GGA-PBE gives the Co3IrRu (110) surface [I4mm] (film 7.4 angstroms in thickness) a D(E) averaged from about 0.2 eV below to about 0.2 eV above EF of 1.396 states/eV per atom, an electron spin polarization in an energy window around EF of -26.74 % and a highest spin moment of any atom of 1.786 Bohr magnetons.
PBE+D3(BJ) predicts that a neutral selenium monovacancy (next to 1 Mo and 2 W) in ReMo2WSe8 [Pmm2] (24-atom supercell, elemental reference states) has a formation enthalpy of 3.14 eV.